[optB86b-vdW on r2SCAN geometries] ScAl (No. 221), Pd dissolved, rich limits set by the pure elements or spontaneous vacancies, ignoring other compounds (remark: the same calculation in r2SCAN missed its lab check; may not be converged with the cell's size; this route is in doubt): equilibrium activation energy Q for diffusion via Sc vacancies in the Sc-rich limit, measured from its lowest-energy site = 3.70 eV, activation energy for Sc-vacancy-mediated diffusion at equilibrium under Al-rich conditions, referenced to the most stable site = 1.65 eV
[HSE06 + transition-state theory with a kT/h prefactor] Ge dangling bond with mixed back-bonding (two Si, one Ge) near SiO₂-covered relaxed Si₀.₂₅Ge₀.₇₅(001), 1.4 Å into the Si0.25Ge0.75 from interface 1, total charge 0, reaction: Ge• + NH3 → Ge-NH2 + H (remark: one path at one site in one model; the bonds that change differ from those named; the released atom ends up bonded, not free; an end point may not be fully relaxed; the products have a lower arrangement; not checked against measurements): log10 of the reverse-reaction rate per second with zero-point vibrational energy correction, 125 °C = 1.9, log10 of the reverse-reaction rate per second with zero-point vibrational energy correction, 400 °C = 6.7
[HSE06 on r2SCAN geometries] In-Ga-Zn oxide (amorphous, 1:3:6 metal atomic ratio), O atom (bonded to 1 In, 2 Ga and 1 Zn; 2.58 Å from the defect) at an O vacancy (charge 0; the missing O was bonded to 1 Ga and 3 Zn; nearest metals Zn at 1.7 Å, Zn at 1.7 Å, Zn at 1.9 Å, Ga at 2.1 Å and Ga at 3.3 Å) (remark: such values missed their lab check; a learned potential made the glass): ¹⁷O NMR quadrupolar coupling parameter C_Q = 4.83 MHz
[r2SCAN+rVV10] bilayer of PtSSe (Se-Pt-S from the bottom) on PtSSe (S-Pt-Se from the bottom) with its upper layer shifted 1/6 of the cell's long diagonal from AbC CaB stacking, sites lettered from the bottom, anions in capitals, AbC AbC is at 1/3 (remark: not checked against measurements): stacking energy relative to AbC AbC = 50.02 meV per unit cell, spacing of the atomic planes bounding the van der Waals gap = 3.570 Å
[HSE06 ΔSCF on r2SCAN+rVV10 geometries] (101) surface of α-cristobalite SiO₂ with a single-silanol density of 4.9 nm⁻², C atom (in a molecule with no bond to the surface; bonded to N and 3 C) of intact adsorbed tBuNH2, coverage 0.61 per nm² (remark: not checked against measurements): core-level C 1s binding-energy shift (relative to C bonded to N and 3 C in gaseous tBuNH2) = 0.16 eV
[r2SCAN] ZnTe (F-43m), Cl on Te's site next to P on Te's site, charge 0, Cs symmetry, local vibrational mode: the 9th highest of 9, mostly of atoms other than the defect's P and Cl, in a phonon gap: kinetic energy distribution (KED) fraction for one zinc atom 2.34 Å from the defect's phosphorus = 0.44, mode kinetic energy fraction on the top contributor of 3 nearby Te atoms = 0.15, squared amplitude of the normalised mass-weighted eigenvector on a nearby Te atom (2nd largest value among 3 such atoms) = 0.12, greater of the fractional contributions to the mode kinetic energy from the 2 Zn neighbours 2.33 Å away from the P of the defect = 0.06, fraction of the mode's kinetic energy on a nearby Te atom (3rd largest contribution among 3 such atoms) = 0.03, lesser of the fractional contributions to the mode kinetic energy from the 2 Zn neighbours 2.33 Å away from the P of the defect = 0.02
[r2SCAN] In-Ga-Zn oxide (amorphous, 10:1:1 metal atomic ratio), O atom (bonded to 2 In and 1 Ga; 1.93 Å from the defect) at interstitial H (charge -1; as a hydroxyl; nearest metals In at 2.5 Å, In at 2.7 Å, In at 2.8 Å, Ga at 2.8 Å and Ga at 2.9 Å) (remark: such values missed their lab check; a learned potential made the glass; it may ionize in a larger cell; metals trap two of the electrons, and in HSE06 such forms are almost never as stable as charge +1): ¹⁷O NMR quadrupolar coupling parameter C_Q = 4.38 MHz, asymmetry η_Q of the quadrupole coupling tensor = 0.24
[r2SCAN] Bi on Ni's site in amorphous Ni50Ta50, mean over sites (remark: a learned potential made the glass): Q_B(Bi) = -0.49 e, atomic volume of Bi from Bader analysis = 20.9 Å³, atomic magnetic moment of Bi = 0 μB, nearest-neighbour distance from Bi = 2.47 Å
[HSE06] zinc-blende GaAs (F-43m), B on Ga's site next to O on As's site, charge 0, spin 1/2, about C3v symmetry (remark: this charge is never the stable one): total spin population on the As atoms = 0.13 electrons, total spin population on the B atoms = 0.60 electrons, total spin population on the Ga atoms = 0.24 electrons, total spin population on the O atoms = 0.03 electrons
[r2SCAN+rVV10//rev-vdW-DF2] reaction dmap* → CH3CHCH2N(CH3)CH3* + O* on Al-terminated Ni2Al3(10-11), dmap: 1-dimethylamino-2-propoxide (remark: not checked against measurements): ΔE_rxn (species adsorbed separately) = -1.72 eV
[rev-vdW-DF2] Al(CH₃CH(CH₂)CH₃)3I(a) → Al(CH₃CH(CH₂)CH₃)3(a) + I(a) on Al/Cu-terminated η2-CuAl(001) in the b < c < a setting (remark: this method missed its lab check): activation barrier relative to the adsorbed reactant = 0.24 eV
[r2SCAN+rVV10] SiH3(NMe2) adsorbed on bare Si(111), with adatoms and rest atoms (2×2), coverage 0.65 per nm², intact (remark: at best metastable, as a reacted form is lower in r2SCAN+rVV10): surface preparation energy (distortion to the adsorption geometry) = 0.10 eV, ΔE_def of the adsorbate = 0.25 eV, E_int between the deformed adsorbate and surface = -1.60 eV, dispersion component of the adsorption energy from the nonlocal correlation functional = -0.29 eV
[rev-vdW-DF2] Al(CH₃)₃ on Al/Ir-terminated IrAl(110) with 7.8 preadsorbed Cl atoms/nm², 1.02 nm² cell (remark: the layer rearranges into a higher form than its reference, and a lower one may exist; it may split as it lands): d(C_ads–Ir_surf), shortest = 2.17 Å, longest intra-adsorbate Al-C bond length = 2.41 Å
[RPBE//r2SCAN+rVV10] (010) surface of α-MoO₃ with 7.0 HBr per nm² adsorbed on the clean surface, removal of one surface atom as H2O(g), 1.29 nm² cell (remark: not checked against measurements; a rebuilt layer, which a real surface needn't reach; an upper bound; the slab may be too thin): removal energy of the most easily removed site found, with surface species providing any ligands = 0.11 eV
[HSE06 (partly with r2SCAN force constants) + T-matrix and Boltzmann transport] ZnInGaO₄ (No. 160), Pt_Zn defect, ordered model, charge +2, 2 unpaired electrons, no free-carrier scattering, 1e20 defects/cm³ (remark: the same calculation in r2SCAN missed its lab check on dopants that give free carriers; leaves out scattering by the defect's spin or reorientation; the real, disordered material conducts heat much less well): average inverse relaxation time for phonon-defect scattering at 1.5 THz (mass term only) = 4.2 ns⁻¹
[HSE06//r2SCAN+rVV10] diamond(111), with one H on each top C atom, after adsorbing 2.3 H per nm², removal of one surface atom as CH2(g), 0.88 nm² cell (remark: not checked against measurements; a rebuilt layer, which a real surface needn't reach; an upper bound): removal energy of the most easily removed site found, with surface species providing any ligands = 5.66 eV
[PBEsol ΔSCF on HSE06 geometries] Si(110)–SiO₂ interface, Si atom (bonded to 1 P at 2.34 Å and 3 Si at 2.35 to 2.40 Å; bonded to the added P; 0.8 Å into the Si from the interface) at a Si dangling bond (backed by two O and one Si) with P in place of the Si (charge 0; 1.5 Å into the amorphous SiO2 from the interface) in a stack (remark: atoms' shifts narrowly missed their lab check; one small model of the interface; the frozen core made Si's shifts 12% too large in test molecules): Si 2p core-level shift relative to the same atom in the defect-free structure = 0.06 eV, initial-state contribution to the Si 2p core-level shift relative to the same atom without the defect = 0.12 eV, final-state contribution to the Si 2p core-level shift relative to the same atom without the defect = -0.06 eV
[r2SCAN on r2SCAN+rVV10 geometries] hydroxylated wurtzite ZnO(0001) (5.6 bridging OH/nm²), Cl atom (bonded to Zn of the surface; accepting an H bond from O) of reacted SiHCl3 (split into Cl2HSi (on O) and Cl (on Zn)), coverage 0.92 per nm² (remark: the slab has an unscreened polarization field; other products may be lower): initial-state Bader charge of Cl (no core hole) = -0.71 e, final-state Bader charge of Cl, including the core-hole charge = 0.03 e, change in adsorbate Bader electron population from the ground state to the core-hole state (overestimates electron transfer) = 0.22
[PBEsol] In at the coincidence interface of Cu(111) with N-terminated wurtzite AlN(000-1), one solute atom per 0.72 nm², matched at 13:9 surface cells, rotated by 13.9°, AlN strained by -2.2% and -2.2% (remark: not checked against measurements; an idealized interface, with no sites tried inside the AlN; the cell's two interfaces act on each other across the thin layer): min E_seg vs. substitutional solute in bulk Cu (E_seg < 0: segregation favored) = -0.98 eV
[r2SCAN with half a core hole] amorphous In-Ga-Zn oxide (In:Ga:Zn = 2:3:1), O atom (neighbours Ga at 1.83 Å (which has 4 O), In at 2.07 Å (6 O), In at 2.21 Å (6 O)), defect-free, quenched sample 3, 1 eV broadening, energy scale calibrated to ZnO's measured peak (remark: such values missed their lab check; a learned potential made the glass): onset energy of the oxygen K-edge NEXAFS spectrum at the 0.25 Mb level = 531.66 eV, center of gravity of the O K-edge absorption from 528 to 548 eV = 538.93 eV, photon energy of the 1st of 3 absorption maxima at the oxygen K edge = 533.3 eV, photon energy of O K-edge absorption peak 2 of 3 = 538.7 eV, E_peak (O K-edge absorption, peak 3 of 3) = 546.6 eV
[r2SCAN ΔSCF on r2SCAN+rVV10 geometries] hydroxylated (010) surface of β-Ga₂O₃ with OH densities of 5.8 nm⁻² (terminal) and 5.8 nm⁻² (bridging), C atom (in C3H9Si; bonded to 3 H and Si; one of 3 alike) of reacted SiMe3Cl (split into C3H9Si (on O) and Cl (on Ga)), coverage 0.73 per nm² (remark: not checked against measurements; other products may be lower): C 1s binding energy shift relative to C bonded to 3 H and one Si in gas-phase SiMe3Cl = -0.76 eV, initial-state C 1s binding energy shift vs. C bonded to 3 H and Si in gas-phase SiMe3Cl = 0.07 eV, ΔE_FS, final-state part of the C 1s CLS referenced to C bound to 3 H and Si in gaseous (CH3)3SiCl = -0.83 eV
[r2SCAN+rVV10] AsH₃ on clean In₀.₅Ga₀.₅As(110), coverage 0.69 per nm², intact (remark: the alloy is an ordered stand-in): Bader charge on the adsorbate (net, positive for electron loss) = 0.12 e, vacuum-level change caused by the adsorbate = -0.42 eV
[rev-vdW-DF2] MoO₂Br₂* + H* → MoO₂Br* + HBr* step on the (110) facet of tetragonal-phase MoSi₂ with Mo/Si termination (remark: this method missed its lab check; the saddle is mainly another motion than the bond's breaking): activation energy relative to the separately adsorbed reactants = 1.50 eV
[r2SCAN] monoclinic ZrO2 (P21/c), C on O's site next to C on O's site, charge 0, on the O site with 4 Zr at 2.15 to 2.27 Å and the O site with 3 Zr at 2.05 to 2.16 Å, atom: Zr with 5 O at 2.03 to 2.45 Å and 2 C at 2.16 to 2.21 Å, 2.2 Å from the defect: ground-state partial charge on zirconium from Bader analysis = 2.42 e, defect-induced change in the Bader charge on zirconium = -0.24 e
[r2SCAN] In-Ga-Zn oxide (amorphous, 5:1:6 metal atomic ratio), O atom (bonded to 2 In and 2 Zn; 2.83 Å from the defect) at an O vacancy holding one H (charge +1; as H on metal; the missing O was bonded to 4 Zn; nearest metals Zn at 1.9 Å, Zn at 1.9 Å, Zn at 1.9 Å, Zn at 2.2 Å and Ga at 3.4 Å) (remark: not checked against measurements; a learned potential made the glass; without the cell's charged background, about 0.2 eV higher per unit of positive charge; with the core hole its sign may differ): ΔE_B(O 1s, initial state) with respect to the pristine-film O average = 0.42 eV, O 1s BE shift (initial state only, same atom, defective minus pristine) = 0.15 eV
[HSE06] O_i near the a-HfO₂/a-InGaZnO₄ interface, 5.5 Å into the amorphous HfO2 from interface 2, bonded to 2 Hf + 1 O at charge +2, bonded to 3 Hf at charge -2 (remark: one site in one model; its depth differs with its charge): net spin moment of the cell at charge +1 = 1 μB, d_min of the O atom (bond to O, q = +1) = 1.312 Å, intrinsic atomic orbital (IAO) partial charge of O in charge state +1 = -0.17 e, largest Hirshfeld-projected spin on any one atom, an O atom, charge state +1 = 0.51 μB
[LAK on r2SCAN geometries] amorphous ternary oxide containing indium and zinc in a mole ratio of 5 to 1, O atom (bonded to 3 In; 3.91 Å from the defect) at an O vacancy holding one H (charge +1; as H on metal; the missing O was bonded to 3 In; nearest metals In at 2.1 Å, In at 2.3 Å, In at 2.4 Å, Zn at 3.1 Å and In at 3.8 Å) (remark: such values missed their lab check; a learned potential made the glass): ¹⁷O NMR quadrupolar coupling parameter C_Q = 3.21 MHz
[HSE06 ΔSCF on r2SCAN+rVV10 geometries] clean anatase TiO₂(101), Hf atom (bonded to 4 Cl, and to 3 O of the surface) of intact adsorbed HfCl4, coverage 0.86 per nm² (remark: not checked against measurements; less sure for a transition metal in a compound): hafnium 4f7/2 core-electron binding energy shift (ΔCEBE) from Hf bonded to 4 Cl in gaseous HfCl₄ = -1.79 eV
[r2SCAN] Rh segregated at the Σ5 (310)[001] symmetric tilt grain boundary in bcc Mo, substituting on the most compressed Mo site, one solute atom per 0.78 nm² (remark: this method missed its lab check): dopant or impurity segregation energy, bulk Mo substitutional site as zero (negative if trapped) = -0.04 eV
[binary-encounter-Bethe (BEB) theory on G0W0 levels//ωB97X-D3(BJ)] gaseous OsBr, name: osmium monobromide (remark: not checked against measurements): total ionization cross section at an incident electron energy of 8 eV = 0.0520 Å², total ionization cross section at an incident electron energy of 10 eV = 0.721 Å², total ionization cross section at an incident electron energy of 12 eV = 1.94 Å², total ionization cross section at an incident electron energy of 15 eV = 4.16 Å², total ionization cross section at an incident electron energy of 20 eV = 7.01 Å², total ionization cross section at an incident electron energy of 30 eV = 10.1 Å²
[LDA] SrTiO₃ (perovskite, 8 f.u. cell, 1 Nb in place of Ti, 1 N in place of O), lowest arrangement found, stress-free, space group P1, pseudocubic axes a ≤ b ≤ c (remark: the same calculation in r2SCAN+rVV10 missed its lab check; the cell is polar, so this may be a frozen ferroelectric's response; omits the quantum motion that keeps real SrTiO3 non-polar): fractional soft-mode contribution to ε_ion along c = 0.24
[r2SCAN with semicore states] In₂O₃ with an amorphous structure, O atom (bonded to 4 In at 2.16 to 2.23 Å) (the lower in coupling of 2 such), defect-free, quenched sample 7 (remark: such values missed their lab check; a learned potential made the glass): ¹⁷O NMR quadrupolar coupling parameter C_Q = 1.69 MHz